Formula  Symmetry  Functional  Remark  Result
ordered Hg$_{0.4}$Zn$_{0.6}$S$_{0.8}$Se$_{0.2}$  I-4m2  DFT-PBEsol  -  harmonic mean of the directional hole effective masses 0.177 m0; polycrystalline shear modulus in the Voigt-Reuss-Hill approximation 24.33 GPa; E$_{Hill}$ 65.22 GPa; C11 106.8 GPa; C12 37.25 GPa
CdAl4AsP3S  Pm  DFT-PBEsol  -  harmonic mean of the directional hole effective masses 0.389 m0; median optical transition energy E$_{med}$ 4.670 eV; enthalpy of mixing ΔH$_{mix}$ from the R3m end members CdAl$_{4}$P$_{4}$S and CdAl$_{4}$As$_{4}$S 2.279 meV atom⁻¹
ordered AgIn$_{0.5}$Ga$_{0.5}$S$_{2}$  C2/m  DFT-PBEsol  doubtful  harmonic mean of the directional hole effective masses 0.629 m0
KAg2VO4  I-42m  mBEEF  -  harmonic mean of the directional hole effective masses 1.266 m0
SrCu$_{2}$SiS$_{4}$  I-42m  SG4  -  harmonic mean of the directional hole effective masses 0.714 m0
FrRb$_{2}$Br$_{3}$  P-3m1  DFT-r2SCAN  -  harmonic mean of the directional hole effective masses 1.722 m0
CoI$_{3}$  C2/m  DFT-HSE06  doubtful  harmonic mean of the directional hole effective masses 0.542 m0
VCoSi  R-3m  DFT-r2SCAN  doubtful: the gap is so narrow that the bands may be inverted  harmonic mean of the directional hole effective masses 1.274 m0